Calculated properties

1. SiCl2I2 adsorbed on Si/Ti-terminated C54-TiSi2(131) (axes a < b < c): rev-vdW-DF2 (remark: an adsorbate has partly split; some starts fell apart, so it may be short-lived) ΔE_ZPE,ads -0.02 eV, total net Bader charge summed over the adsorbate atoms -1.02 e, adsorption-induced work function shift Δφ for a surface area of 1.11 nm² per adsorbate 0.47 eV, top harmonic vibrational frequency of the adsorbed species 448 cm-1
2. HCN adsorbed on Ru(10-11): rev-vdW-DF2 ΔE_ZPE,ads 0.04 eV, total net Bader charge summed over the adsorbate atoms -0.78 e, adsorption-induced work function shift Δφ for a surface area of 0.93 nm² per adsorbate -0.10 eV, top harmonic vibrational frequency of the adsorbed species 2954 cm-1